DFT results

Calculations on ordered Cd0.5Hg0.5S (R3m) (-0.75% biaxial strain in the (10-10) plane) with SevenNet-l3i5 (machine-learned potential) yield a volume of 26.5 Å³ per atom. With GW (G₀W₀@r2SCAN), we obtain for RbCaRhF6 (F-43m) a calculated energy band gap of 6.13 eV. Calculations on Au2Cu (Cmmm) with rMS-RPBEl (remark: doubtful: it includes the strain energy of another functional's geometry) yield a ΔHf of -0.05 eV per atom. With HSE06, we obtain for MgGd3O (R-3m) a ΔHf of -1.14 eV per atom. With r2SCAN+SOC, we obtain for La4SbAs2Te (P2/m) a DOS within ~0.2 eV of EF of 0.312 states/eV per atom. With TM, we obtain for MoMnFeZn (F-43m) (remark: doubtful: it includes the strain energy of another functional's geometry) a ΔHf of 0.11 eV per atom. Calculations on Ga3N2P (R32) (on the lattice of Ga3N2As) with HSE12s yield a calculated energy band gap of 2.94 eV. Calculations on NaSbTe2 (R3m) with PET-OMat-S (machine-learned potential) (remark: without LO-TO splitting) yield a highest optical phonon frequency at Γ of 163 cm^-1.